{"formula": "In3GaAl4N2P6", "sg": "Cm", "xc": "r²SCAN", "average volume per atom [Å³/atom]": 19.9}
{"formula": "molybdenum mononitride (MoN)", "sg": "P63/mmc", "xc": "r²SCAN", "unit-cell parameter a [Å]": 2.845, "c-axis lattice parameter [Å]": 11.39}